First-principles data

KLuO2 (P6_3/mmc), (11-20)-oriented surface, thickness t = 8.4 Å
functional: HISS+SOC
remark: doubtful: it includes the strain energy of another functional's geometry
surface energy: 1.21 J/m²

KSbZn (P6_3/mmc), (11-20)-oriented surface, thickness t = 4.5 Å
functional: PET-OMat-S (machine-learned potential)
surface energy: 0.32 J/m²

Cu2Ir3 (R-3m), (10-11)-oriented surface, thickness t = 4.6 Å
functional: CHGNet 0.3.0 (machine-learned potential)
remark: doubtful: the cells may differ in a second way, such as a distortion that only some of them made, so their differences needn't come from the stated change
surface energy: 1.71 J/m²

GeNSc3 (P4/mbm), (101)-oriented surface, thickness t = 3.5 Å
functional: MACE-MPA-0 (machine-learned potential)
surface energy: 1.39 J/m²

HfZr2CN2 (I4/mmm), (110) surface, 11.4 Å film
functional: PET-OMat-S (machine-learned potential)
surface energy: 1.30 J/m²

CaY2Cu6 (P6/mmm), (10-10) surface, 12.5 Å film
functional: HSE
remark: doubtful: it includes the strain energy of another functional's geometry
surface energy: 1.20 J/m²

MoPt (Pmma), (110)-oriented surface, thickness t = 4.6 Å
functional: rMS-RPBEl
remark: doubtful: it includes the strain energy of another functional's geometry
surface energy: 2.75 J/m²

RhV (Cmmm), (100)-oriented surface, thickness t = 11.5 Å
functional: r²SCAN
surface energy: 3.11 J/m²

Ge4Ta3Zr2 (P2_1/c), (100)-oriented surface, thickness t = 13.0 Å
functional: HSE12
remark: doubtful: it includes the strain energy of another functional's geometry
surface energy: 1.80 J/m²

PtTa (P4/mmm), (110)-oriented surface, thickness t = 13.8 Å
functional: HSE
remark: doubtful: it includes the strain energy of another functional's geometry
surface energy: 2.86 J/m²

Ti2CuH2 (I4/mmm), (100) surface, 4.7 Å film
functional: HSEsol
remark: doubtful: it includes the strain energy of another functional's geometry
surface energy: 2.13 J/m²

Ni4P2Zr (P4_2/mnm), (001)-oriented surface, thickness t = 3.5 Å
functional: GGA-PBEsol
surface energy: 2.23 J/m²

Ca2FN (Fd-3m), (001)-oriented surface, thickness t = 9.9 Å
functional: GGA-PBEsol
surface energy: 0.66 J/m²

Ag3Y4Zn (P4/mmm), (110)-oriented surface, thickness t = 12.6 Å
functional: HSE
remark: doubtful: it includes the strain energy of another functional's geometry
surface energy: 1.09 J/m²

In2PAs (P-6m2), (11-20) surface, 7.7 Å film
functional: GGA-PBEsol
surface energy: 0.50 J/m²

InScZn (P6_3mc), (11-20)-oriented surface, thickness t = 8.9 Å
functional: MACE-MPA-0 (machine-learned potential)
surface energy: 1.04 J/m²

HfTa4Ir5 (P4/mmm), (110) surface, 6.1 Å film
functional: GGA-PBEsol
surface energy: 2.93 J/m²

double perovskite IrLa2MgO6, (010)-oriented surface, thickness t = 8.4 Å
functional: r²SCAN
surface energy: 1.49 J/m²

Heusler AlAu2Sc, (110)-oriented surface, thickness t = 9.2 Å
functional: HSE
remark: doubtful: it includes the strain energy of another functional's geometry
surface energy: 1.20 J/m²

LaZrCu (Cmcm), (001) surface, 9.9 Å film
functional: HSE
remark: doubtful: it includes the strain energy of another functional's geometry
surface energy: 1.18 J/m²

CoNiSb2Zr2 (I-42d), (110)-oriented surface, thickness t = 8.5 Å
functional: HISS
remark: doubtful: it includes the strain energy of another functional's geometry
surface energy: 1.55 J/m²

BaCaSn (Pnma), (001)-oriented surface, thickness t = 14.3 Å
functional: HSE
surface energy: 0.57 J/m²

ordered Mg0.4Cd0.6Te (I-4m2), (100)-oriented surface, thickness t = 6.9 Å
functional: PBEsol+D3(BJ)
remark: doubtful: it includes the strain energy of another functional's geometry
surface energy: 0.56 J/m²

LaO6PtSb (P312), (11-20)-oriented surface, thickness t = 5.3 Å
functional: r²SCAN+rVV10
remark: doubtful: it includes the strain energy of another functional's geometry
surface energy: 1.61 J/m²